{"compound": "chromium(III) fluoride", "space_group": "R-3c", "method": "a study of an altermagnet's splitting in HSE06 (with r2SCAN+U's k-mesh correction)", "remark": "from a coarse k-mesh", "mean AM spin splitting at the HSE06 level [eV]": 0.017}
{"compound": "perovskite RbVF3", "method": "a test of r2SCAN+U's magnetic order (no splitting calculated)", "remark": "not an altermagnet", "mean AM spin splitting at the HSE06 level [eV]": 0.000}